DFT results

## electrode half-reaction [PtCl(OH)3(H2O)2] + 2 e⁻ = [PtCl(OH)3]²⁻ + 2 H2O in water
ωB97M-V/C-PCM//B3LYP-D4 with no outer waters and a literature proton hydration energy results
remark: the same calculation in ωB97M-V/SMD missed its lab check
standard reduction potential E° versus the standard hydrogen electrode: 0.59 V

## the reaction O2* → 2 O* on Ir(111) precovered with 2.5 Me-amd per nm², 1.61 nm² cell, Me-amd: N,N'-dimethylacetamidinate
harmonic transition-state theory on rev-vdW-DF2 results
remark: this method missed its lab check on clean surfaces' barriers
300 °C reverse rate constant per site at unit coverages, log10(k/s⁻¹): -5.7

## rearranged form of fluorinated β-Ga2O3(010), with terminal F and bridging F, after replacing 2.2 O per nm² by 2 F each, reaction O(surface) + 2 HF(g) → 2 F(surface) + H2O(g), 1.37 nm² cell
rev-vdW-DF2//r²SCAN+rVV10 results
remark: not checked against measurements; a rebuilt layer, which a real surface needn't reach
mean reaction energy between zero coverage and this coverage: -0.82 eV

## reaction TiCpCl3* → TiCl3* + (Cp)* on Al-terminated Al3Ti(110) precovered with 17.1 H per nm², 1.4 nm² cell
RPBE//rev-vdW-DF2 results
remark: the layer rearranges into a higher form than its reference, and a lower one may exist; the search may have missed a lower arrangement of the layer; the path may rise further; any barrier to entering the layer is left out; only an estimate, as no saddle converged
apparent activation energy relative to the gas-phase reactant: 1.78 eV

## single Ar atom inserted into amorphous TiSi, mean over cells, without zero-point energy
RPBE on rescaled r²SCAN geometries results
remark: not checked against measurements; the chain of hops may not join up in DFT; for H in metallic glasses such barriers are mostly above the measured ones; a learned potential made the glass
activation energy for argon permeation per atom, relative to the gas: 7.43 eV

## OH-terminated α-cristobalite SiO2(101) with 4.9 single Si-OH groups per nm², band of the umbrella of CH3 bonded to C (mixed with the bend of CH bonded to two C and O; 5 modes per cell) at the reacting site after the step O-SiMe3* + [AlMe2(OiPr)]2 → O-Al2Me3(OiPr)2* + SiMe4 (earlier: SiMe3(NMe2) binds at O-H and loses NMe2 as HNMe2), 1.6 nm² cell
rev-vdW-DF2 results
remark: such values missed their lab check in r2SCAN+rVV10; the product may have lower forms
intensity-weighted average harmonic wavenumber: 1360 cm^-1

## amorphous mixed oxide of indium, gallium and zinc in the atomic proportions 4:1:1, random O atom, defect-free
r²SCAN with half a core hole results
remark: such values missed their lab check; a learned potential made the glass
centre of gravity of the oxygen K-edge absorption spectrum over 528–548 eV, with 1 eV broadening and calibration to the measured peak of ZnO, averaged across 56 sites: 538.54 eV
O K-edge absorption centroid (528–548 eV, 1 eV broadening, calibrated to the measured ZnO peak, minimum over 56 sites): 537.66 eV
center of gravity of the O K-edge absorption spectrum between 528 and 548 eV (broadened by 1 eV, calibrated against the measured peak of ZnO, highest of 56 sites): 539.32 eV
O K-edge centroid scatter (1σ, 56 sites): 0.36 eV
O K-edge XAS centroid (528–548 eV, 1 eV broadening, calibrated to the measured ZnO peak), averaged over the 9 sites bonded to 2 In and 1 Ga: 538.63 eV

## Nb2N (P-31m), Li diffusing by the vacancy mechanism, on Nb's site, paired with a vacancy of Nb, rich limits set by the pure elements or spontaneous vacancies, ignoring other compounds
optB86b-vdW on r²SCAN geometries results
remark: the same calculation in r2SCAN missed its lab check; diffusion in real samples may be far faster
activation energy of diffusion with equilibrium vacancies, Nb-rich: 5.82 eV
activation energy of diffusion with equilibrium vacancies, N-rich: 4.24 eV

## amorphous InGaZnO4, O atom (bonded to 2 In, 1 Ga and 1 Zn; 3.78 Å from the defect) at an O vacancy holding one H (charge -1; as H on metal; the missing O was bonded to 1 In, 2 Ga and 1 Zn; nearest metals Ga at 1.5 Å, Zn at 1.7 Å, In at 2.4 Å, Ga at 2.5 Å and Ga at 2.9 Å)
r²SCAN results
remark: such values missed their lab check; a learned potential made the glass; it may ionize in a larger cell; metals trap two of the electrons, and in HSE06 such forms are almost never as stable as charge +1
¹⁷O C_Q: -3.70 MHz
EFG asymmetry parameter η: 0.11

## SiH2I2* → SiH2I* + I* step on NiSi2(111) with Si termination and 6.1 I per nm² preadsorbed, 1.15 nm² cell
harmonic transition-state theory on RPBE//rev-vdW-DF2 results
300 °C reverse rate constant per site at unit coverages, log10(k/s⁻¹): 9.4
log₁₀ of the reaction probability per gas-surface collision at 300 °C, without blocking by the layer: -21.3

## MoOBr3 adsorbed on Si-terminated Mo5Si3(110)
detailed balance with unit sticking on optB88-vdW//rev-vdW-DF2 results
remark: the same calculation in rev-vdW-DF2 missed its lab check on binding energies
log10 of the desorption rate constant in s⁻¹ at 200 °C: -17.1
log10 of the desorption rate constant in s⁻¹ at 300 °C: -10.7
log10 of the desorption rate constant in s⁻¹ at 400 °C: -6.2

## surface-hydroxylated (0001) α-Al2O3 (areal density of bridging OH = 15.3 nm⁻²), surface O atom (bonded to H and 2 Al, and to Ga of the adsorbate; 0.1 Å above the adsorbate-free surface's top heavy atom) beside the adsorbed product of the step O-H* + O-GaMe2* → (O)2GaMe* + CH4 (earlier: GaMe3 binds at O-H and loses Me as CH4), coverage 0.73 per nm²
r²SCAN+rVV10 results
remark: the product may have lower forms
length of the O–H bond: 0.96 Å
O-Al bond length (min): 1.89 Å
O-Al bond length (max): 2.08 Å
substrate–adsorbate bond distance d(O–Ga): 1.99 Å

## HfF4(-111), reaction Hf* + 4 F* + H2(g) → Hf vacancy + HfHF3(g) + HF(g) at a top Hf atom (originally bonded to 6 F), 1.78 nm² cell
HSE06-D3(BJ)//r²SCAN+rVV10 results
remark: r2SCAN+rVV10 missed its lab check on which materials etch
overall reaction energy per removed atom: 4.75 eV

## bixbyite In2O3, Te atom occupying an O lattice site (Te_{O}), net spin 1 μB at charge +3 and 0 μB at charge +2, in a metastable form at charge +2
r²SCAN results
remark: it has rearranged away from the named sites; one charge is never the lowest (negative U); the host also self-traps holes; such energies were too low in their lab check
vertical transition energy for radiative hole capture, initial charge state +2: 0.10 eV

## Ru2Al3 (I4/mmm), Ti atom occupying a Ru lattice site (Ti_{Ru})
r²SCAN results
Ti Bader charge: 1.11 e
local magnetic moment on Ti: 0 μ_B
V_rel: 5.9 Å3
shortest Ti-Ru interatomic distance: 2.50 Å
shortest Ti-Al interatomic distance: 2.70 Å

## CH3CHCH2* → CH3CHCH* + H* on the Al-terminated D0₂₃ ZrAl3(110) surface
r²SCAN+rVV10//rev-vdW-DF2 results
remark: not checked against measurements
energy change of the surface reaction, each species adsorbed on its own: 0.01 eV

## bare (10-10) face of AlN, Al atom (bonded to 2 C, and to N of the surface) of intact adsorbed AlEt3, coverage 1.08 per nm²
HSE06 ΔSCF on r²SCAN+rVV10 geometries results
remark: not checked against measurements; partly dissociated, with a bond stretched by over 18%; at best metastable, as a reacted form is lower
shift in Al 2p3/2 binding energy from that of Al bonded to 3 C in triethylaluminium vapour: -0.78 eV

## MgO (Fm-3m), N on O's site next to N on O's site, charge +3, spin 1/2, about C2v symmetry, nucleus: O with 6 Mg at 2.08 to 2.20 Å, 3.03 Å from the atom with the most spin, mean of 4 alike
DD-PBE0 on HSE06 geometries results
isotropic ¹⁷O hyperfine constant A_iso: -3.44 MHz
uniaxial hyperfine constant b of the oxygen-17 nucleus (A∥ = a + 2b): -1.48 MHz
¹⁷O NQCC: 0.68 MHz
∫(ρ↑ − ρ↓) dV over the atom's Voronoi cell: 0.006 electrons

## bilayer of H-MoSTe (S-Mo-Te from the bottom) on H-MoSTe (Te-Mo-S from the bottom) in AbA BaB stacking, sites lettered from the bottom, anions in capitals
r²SCAN+rVV10 results
remark: not checked against measurements
vertical separation between the closest atomic planes of neighboring layers: 3.077 Å
interlayer C-mode frequency (rigid-layer approximation): 14.9 cm^-1
rigid-layer LBM frequency: 31.5 cm^-1

## an extra Ge atom in organosilicate glass (SiCOH) with one methyl group to each Si, charge +1, Fermi level at mid-gap, mean over cells' lowest sites
r²SCAN+rVV10 on r²SCAN geometries results
remark: not checked against measurements; the glass is a bond-switching model
solution energy relative to bulk Ge: 3.37 eV
E_sol (ref. free Ge atom): -0.69 eV

## amorphous mixed oxide of indium, gallium and zinc in the atomic proportions 5:1:6, 6 Ga atoms, defect-free, quenched sample 6
r²SCAN with semicore states results
remark: such values missed their lab check; a learned potential made the glass
mean abs(C_Q) of Ga-71 over all sites: 18.3 MHz
site-averaged magnitude of the ⁷¹Ga NMR quadrupolar coupling C_Q (5 sites with 4 O in the first coordination shell): 18.4 MHz

## CH3CH2CH2CH3* dissociation to CH3CH2CH2CH2* + H* at the (100) surface of rhodium
harmonic transition-state theory on r²SCAN+rVV10//rev-vdW-DF2 results
remark: the same calculation in rev-vdW-DF2 missed its lab check on barriers
200 °C forward rate constant, log10(k/s⁻¹): 8.7
300 °C forward rate constant, log10(k/s⁻¹): 9.3
400 °C forward rate constant, log10(k/s⁻¹): 9.7
300 °C reverse rate constant per site at unit coverages, log10(k/s⁻¹): 7.4
base-10 logarithm of the reactive sticking coefficient at 300 °C: -0.2

## aqueous half-reaction [Cu(C2H3O2)3(H2O)2]⁻ + e⁻ ⇌ [Cu(C2H3O2)3]²⁻ + 2 H2O, ligand, in any protonation state: acetate
LC-ωPBE-D3(BJ)/SMD//B3LYP-D4 with no outer waters and a literature proton hydration energy results
remark: the same calculation in ωB97M-V/SMD missed its lab check; the method's mean absolute error on like measurements is 0.44 V
standard reduction potential E° versus the standard hydrogen electrode: -0.04 V

## ordered Hf0.5Zr0.5O2 (Pc), O–W complex (O_{i}–W_{Hf}), polar orthorhombic phase, Hf and Zr in alternate (001) planes, charge -2, spin 1, about C1 symmetry, nucleus: O with 1 W at 2.01 Å, 1 Zr at 2.11 Å and 1 Hf at 2.15 Å, 2.01 Å from the atom with the most spin
PBEsol on HSE06 geometries results
isotropic ¹⁷O hyperfine constant A_iso: 2.34 MHz
uniaxial hyperfine constant b of the oxygen-17 nucleus (A∥ = a + 2b): -2.20 MHz
¹⁷O NQCC: 2.71 MHz
∫(ρ↑ − ρ↓) dV over the atom's Voronoi cell: 0.073 electrons

## amorphous In-Ga-Zn oxide (In:Ga:Zn = 3:2:1), Zn atom (bonded to 4 O at 1.94 to 2.24 Å), defect-free, quenched sample 4
LAK on r²SCAN geometries results
remark: such values missed their lab check; a learned potential made the glass
electric quadrupole interaction constant C_Q(⁶⁷Zn): 18.2 MHz

## PCH3 adsorbate on Al/Cu-terminated θ-phase CuAl2(101)
r²SCAN+rVV10//rev-vdW-DF2 results
remark: the same calculation in rev-vdW-DF2 missed its lab check
ΔEf (vs. CH4(g), PH3(g), H2(g)): -0.44 eV

## an extra Co atom in organosilicate glass (SiCOH) with one methyl group to three Si, charge +1, Fermi level at mid-gap, mean over cells' lowest sites
HSE06 on r²SCAN geometries results
remark: not checked against measurements; the glass is a bond-switching model
E_sol (ref. free Co atom): -1.56 eV

## amorphous indium-gallium oxide (3:1 In:Ga), O atom (bonded to 4 In; 3.45 Å from the defect) at an O vacancy holding one H (charge -1; as H on metal; the missing O was bonded to 4 In; nearest metals In at 2.0 Å, In at 2.3 Å, In at 2.3 Å, In at 2.3 Å and In at 3.6 Å)
LAK on r²SCAN geometries results
remark: such values missed their lab check; a learned potential made the glass; it may ionize in a larger cell; metals trap two of the electrons, and in HSE06 such forms are almost never as stable as charge +1
¹⁷O C_Q: 2.57 MHz

## C replacing O, plus added H, near the interface of an amorphous Al2O3 layer on amorphous InGa3Zn2O8, 1.8 Å into the amorphous InGa3Zn2O8 from interface 1
TASK results
remark: one site in one model; the glass itself may hold the carrier; the passivant doesn't stay bonded at the defect; includes a wider rearrangement of the stack; an unsure charge correction; the same calculation in HSE06 missed its lab check
Et − Ev (+7/-1), a-InGa3Zn2O8: 2.11 eV

## Zn2SnO4 (P4122), Ni atom occupying a Zn lattice site (Ni_{Zn}), on the 4a site with 6 O neighbours at a mean 2.13 Å
r²SCAN with HSE06 band edges results
remark: this method missed its lab check on levels
zero-phonon line for electron capture in charge state +1: 1.82 eV
dFC (electron capture, initial charge state +1): 0.97 eV
mean phonon energy ħω for electron capture at q = +1: 64 meV
HR factor S, lower limit (e⁻ capture, charge state +1): 15.2
classical electron capture barrier ΔEb (initial charge +1): 0.19 eV
spectral width of the emission at T = 300 K (e⁻ capture, initial q = +1): 0.64 eV

## zinc-blende Si0.5Ge0.5, Ni atom occupying a Si lattice site (Ni_{Si}), an ordered alloy, charge +1, spin 1/2, about C3v symmetry, nucleus: Si with 4 Ge at 2.40 to 2.41 Å, 3.91 Å from the atom with the most spin, mean of 3 alike
DD-PBE0 on HSE06 geometries results
remark: sensitive to the k-mesh
∫(ρ↑ − ρ↓) dV over the atom's Voronoi cell: 0.022 electrons

## amorphous Hf2Si2O5N2, reaction Si-N + H2 → Si-H + H-N of one molecule with one Si-N bond, at one 1.68 Å bond picked for a low transition state, with the attacked Si bonded to 2 O and 2 N, and the leaving N to 2 Si and 1 Hf at angles of 121° and 128° to the bond
rev-vdW-DF2 on r²SCAN+rVV10 geometries results
remark: barely checked against measurements; a learned potential made the glass; other bonds change too; probably about 0.2 eV too low, to judge by coupled cluster on molecules; the search is unsure in glasses with a metal; includes the molecule's move from another atom, where it may react more easily; the attacked bond doesn't fully break
Ea (from the molecule's lowest state next to the bond): 1.18 eV